DFT results

InGaZnO4 (R3m) containing 1.4×10²¹ cm⁻³ of Ge_Zn defects (11.1% of Zn sites), crystal with Ga and Zn in separate layers, periodic array of neutral dopants, at the undoped r2SCAN lattice by DFT-r2SCAN (remark: not checked against measurements) -> mean linear lattice strain if the cell were freed 0.368 %, lattice strain along c if the cell were freed 0.570 %, lattice strain perpendicular to c if the cell were freed 0.266 %, linear lattice strain per dopant density 2.70 Å³, computed change in the band gap from the dopants' lattice strain alone -0.048 eV
heavily titanium-doped β-Ga2O3 (C2/m) with dopants occupying 8.33% of the gallium sites (3.2×10²¹ atoms/cm³), periodic array of neutral dopants, site beside 6 O, at the undoped r2SCAN lattice by DFT-r2SCAN (remark: not checked against measurements) -> mean linear lattice strain if the cell were freed 0.399 %, lattice strain along a if the cell were freed 0.183 %, lattice strain along b if the cell were freed 0.716 %, lattice strain normal to a and b if the cell were freed 0.297 %, linear lattice strain per dopant density 1.26 Å³, computed change in the band gap from the dopants' lattice strain alone -0.093 eV